First-principles data

| compound | space group | theory | incompressibility [GPa] |
|---|---|---|---|
| Bi2ClInSe4 | No. 12 | r2SCAN+rVV10 | 37 |
| O14PtSi2Sr8 | No. 5 | DFT (r2SCAN) | 92 |
| O6ScV2 | No. 8 | r2SCAN+U | 47 |
| Hf2Mg | No. 139 | DFT (r2SCAN) | 72 |